Compound & Space group & Functional & Result \\
\hline
Ba2Rh4InSb3 & P-4m2 & DFT (r2SCAN) & average Bader charge of Ba 1.26 e; average Bader charge of Rh -0.73 e; average Bader charge of In 0.44 e; average Bader charge of Sb -0.02 e \\
tetragonal Pd3CuBe2 & P4/mmm & DFT (r2SCAN) & average Bader charge of Pd -1.09 e; average Bader charge of Cu 0.20 e; average Bader charge of Be 1.54 e \\